With one-shot HSE06 on r2SCAN+rVV10 orbitals and geometries, we obtain for a free-standing (010) slab of monoclinic (P21/c) Hf0.5Zr0.5O2 with 6 cation layers (Hf and Zr in alternate planes, with 1 × (O replaced by 2 Cl) on each face per 27 Å² cell) (remark: not checked against measurements; the k-mesh can miss a band edge) an ionisation energy on the higher-vacuum-level side of 8.49 eV, an ionization potential (IP) at the face with the lower vacuum level of 8.09 eV, an E_vac − E_CBM at the surface with the higher vacuum level of 3.81 eV, an electron affinity of the surface with the lower vacuum level of 3.41 eV and a theoretical band-gap energy (counting any surface states) of 4.7 eV.
Calculations on a free-standing ZrO2 slab (parent phase: polar orthorhombic Pca21, orientation: (110), cation layers: 7) (polar axis c, bare) with HSE06 on r2SCAN+rVV10 geometries (remark: this method missed its lab check; the k-mesh can miss a band edge) yield an E_vac − E_VBM(bulk) on the side with the higher vacuum level of 6.93 eV and an ionization energy from the bulk VBM at the surface with the lower vacuum level of 6.78 eV.
Calculations on a suspended 6-cation-layer-thick membrane cut parallel to the (010) plane of polar orthorhombic HfO2 (Pmn2_1) (indexed on a 3.4 × 5.1 × 3.8 Å cell, bare) with r2SCAN+rVV10 (remark: the same calculation in HSE06 missed its lab check; the k-mesh can miss a band edge) yield an ionization energy from the bulk VBM averaged over both surfaces of 8.47 eV.
With r2SCAN+rVV10, we obtain for a free-standing (10-10) film of 4 cation layers cut from α (corundum, R-3c) Al2O3 (indexed on a 4.8 × 4.8 × 13.0 Å cell, bare) (remark: not checked against measurements; the film left that phase as it relaxed, and what it became depends on the search; the k-mesh can miss a band edge) an ionisation energy (mean of both faces) of 7.20 eV, an electron affinity referenced to the mean vacuum level of the two surfaces of 2.98 eV and a theoretical band-gap energy (counting any surface states) of 4.2 eV.
With HSE06 on r2SCAN+rVV10 geometries, we obtain for an isolated slab of 3 cation layers cleaved from bulk rutile SnO2 (P42/mnm) along the (001) plane (bare) (remark: this method missed its lab check; the k-mesh can miss a band edge) an ionization energy from the bulk VBM averaged over both surfaces of 7.70 eV.
With r2SCAN+rVV10, we obtain for a free-standing (100) film of 6 cation layers cut from β (C2/m) Ga2O3 (indexed on a 12.2 × 3.0 × 5.8 Å cell, 2×1 cell, with 1 × (O replaced by 2 F) on each face per 35 Å² cell) (remark: not checked against measurements; the k-mesh can miss a band edge) an ionisation energy (mean of both faces) of 9.42 eV, an electron affinity referenced to the mean vacuum level of the two surfaces of 6.50 eV and a theoretical band-gap energy (counting any surface states) of 2.9 eV.
With one-shot HSE06 on r2SCAN+rVV10 orbitals and geometries, we obtain for a free-standing (110) film of 16 cation layers cut from rock salt (Fm-3m) MgO (bare) (remark: this method missed its lab check; the k-mesh can miss a band edge) an ionization energy from the bulk VBM averaged over both surfaces of 6.61 eV.
Calculations on a free-standing (-111) slab of monoclinic (P21/c) HfO2 with 6 cation layers (bare, doped with 2 La for Hf and 1 O vacancy per 44 Å² cell, dopants in the middle layers) with r2SCAN+rVV10 (remark: not checked against measurements; the k-mesh can miss a band edge) yield an ionisation energy on the higher-vacuum-level side of 6.86 eV, an ionization potential (IP) at the face with the lower vacuum level of 6.51 eV, an E_vac − E_CBM at the surface with the higher vacuum level of 3.61 eV, an electron affinity of the surface with the lower vacuum level of 3.26 eV and a theoretical band-gap energy (counting any surface states) of 3.2 eV.